DFT results

Compound; Symmetry; Theory; net magnetic moment μ [μB/atom]
SrLaSn6; R-3m; r2SCAN; 0.0
PbSnS2; Pmc21, No. 26; r²SCAN+rVV10; 0.0
thortveitite-type Cd2As2O7; C2/m, No. 12; HSE06; 0.0
Mg3TcN4; P2/c; r2SCAN; 0.1